First-principles data

At the revPBE level, the (110) facet of orthorhombic tridymite (silica) in #20 (t_film = 4.4 Å) shows an electron affinity χ of 2.05 eV. In experiments on SiO2 (phase not stated), the electron affinity is 0.9 eV. According to mBJ, F_O (site 3 of 4) in orthorhombic Mg₇ZnO₈ in #65 (1 out of 16) has a calculated max. energy gap near E_F of 4.891 eV and a calculated E_LUMO − E_HOMO of 0.000 eV.